First-principles data

tetragonal Cs₂NaAsBr₂Cl₄ (I4/mmm) by WC => cell volume per atom 29.6 Å³/atom
WRu3 (P63/mmc) by WC => average DOS within approximately ±0.2 eV of the Fermi level 1.049 states/eV per atom
CsLaHgBr6 (P312), at 1 GPa by HSE06 (remark: without LO-TO splitting) => top zone-centre optical mode 170 cm-1
trigonal BaCo₂F₆ (P-31m), uniaxial strain ε = +0.8% along [11-20] by PBEsol => net spin moment 0.67 μB per atom
LiSrAs (P4/nmm) by HSE06 => calculated band gap Eg 1.47 eV
K2SrCd2S4 (C2/m) by PET-OMat-S+D3(BJ) (machine-learned potential) => cell volume per atom 26.7 Å³/atom
Sr4PbTe3Se2 (Cm) by rev-vdW-DF2 (remark: doubtful: it includes the strain energy of another functional's geometry) => formation energy -1.62 eV atom⁻¹
monoclinic Y₂ScCu₂AgO₆ (C2) by HSE06 (remark: doubtful: it includes the strain energy of another functional's geometry) => formation energy referenced to the C2/m phases of Y₂ScCu₃O₆ and Y₂ScAg₃O₆ 13.67 meV atom⁻¹
rhombohedral Pt₂NiAl₃ (R3m) by PBEsol => average DOS within approximately ±0.2 eV of the Fermi level 0.472 states/eV per atom, isotropic shear modulus μ (Hill approximation) 20.28 GPa, Young's modulus (Voigt–Reuss–Hill average) 58.14 GPa, elastic constant C11 165.4 GPa, elastic constant C12 135.9 GPa, elastic constant C13 128.9 GPa
Cd2HgS2Te (P3m1) by PBEsol => cell volume per atom 27.8 Å³/atom
BaAu2Ga (R-3m) by r²SCAN => ρ_calc 9.714 g/cm^3, average distance from each atom to its closest neighbor 2.886 Å, a 4.544 Å, c 17.23 Å, ⟨d⟩ from the Au site to its 6 NNs 2.792 Å
tetragonal CuIn₂AsSe₂ (I-4m2), (001)-plane biaxial strain: +3% by r²SCAN (remark: without LO-TO splitting) => top zone-centre optical mode 215 cm-1